Formula	Space group	Theory	Result
Mg2SnS4	P4122	r2SCAN shifted to the HSE06 gap	refractive index at long wavelengths 2.33; electronic permittivity 5.45; refractive index at 589 nm 2.47; birefringence at long wavelengths 0.001; birefringence at 589 nm 0.000; onset of direct absorption at 1 per μm 2.95 eV
BiAuS2	R-3m	r2SCAN+rVV10 shifted to the HSE06 gap	refractive index at long wavelengths 2.92; electronic permittivity 8.54; refractive index at 589 nm 3.32; birefringence at long wavelengths 0.241; birefringence at 589 nm 0.187; onset of direct absorption at 1 per μm 2.42 eV
CaSi (calcium monosilicide)	P212121	r2SCAN shifted to the HSE06 gap	refractive index at long wavelengths 4.04; electronic permittivity 16.3; refractive index at 589 nm 4.27; birefringence at long wavelengths 0.216; birefringence at 589 nm 0.663; onset of direct absorption at 1 per μm 1.02 eV
CdB5O7F3	Cmc21	r2SCAN shifted to the HSE06 gap	refractive index at long wavelengths 1.57; electronic permittivity 2.45; refractive index at 589 nm 1.58; birefringence at long wavelengths 0.063; birefringence at 589 nm 0.066; Abbe number 86
NaPrW2O8	C2/m	r2SCAN shifted to the HSE06 gap	refractive index at long wavelengths 2.02; electronic permittivity 4.06; refractive index at 589 nm 2.06; birefringence at long wavelengths 0.041; birefringence at 589 nm 0.046; Abbe number 31
Rb3TlNp2S6	C2/m	r2SCAN+rVV10 shifted to the HSE06 gap	refractive index at long wavelengths 2.34; electronic permittivity 5.48; refractive index at 589 nm 2.58; birefringence at long wavelengths 0.325; birefringence at 589 nm 0.522; onset of direct absorption at 1 per μm 1.77 eV
BaZn2(SeO3)2Cl2	R-3m	r2SCAN shifted to the HSE06 gap	refractive index at long wavelengths 1.84; electronic permittivity 3.39; refractive index at 589 nm 1.87; birefringence at long wavelengths 0.049; birefringence at 589 nm 0.054; Abbe number 41
C10H10K2O8S2	P21/c	r2SCAN+rVV10 shifted to the HSE06 gap	refractive index at long wavelengths 1.74; electronic permittivity 3.02; refractive index at 589 nm 1.79; birefringence at long wavelengths 0.278; birefringence at 589 nm 0.331; Abbe number 17
Ca3GeS4	Pmm2	r2SCAN shifted to the HSE06 gap	refractive index at long wavelengths 2.60; electronic permittivity 6.78; refractive index at 589 nm 2.82; birefringence at long wavelengths 0.259; birefringence at 589 nm 0.507; onset of direct absorption at 1 per μm 1.64 eV
CsH4F5	I41/a	r2SCAN shifted to the HSE06 gap	refractive index at long wavelengths 1.32; electronic permittivity 1.73; refractive index at 589 nm 1.32; birefringence at long wavelengths 0.001; birefringence at 589 nm 0.001; Abbe number 110
Ba2SrSb2	P-3m1	r2SCAN+rVV10 shifted to the HSE06 gap	refractive index at long wavelengths 3.01; electronic permittivity 9.06; refractive index at 589 nm 3.35; birefringence at long wavelengths 0.114; birefringence at 589 nm 0.017; onset of direct absorption at 1 per μm 1.19 eV
SrCr3O(PO4)3	P21/m	r2SCAN+U shifted to the HSE06 gap	refractive index at long wavelengths 1.78; electronic permittivity 3.17; refractive index at 589 nm 1.81; birefringence at long wavelengths 0.028; birefringence at 589 nm 0.035; Abbe number 31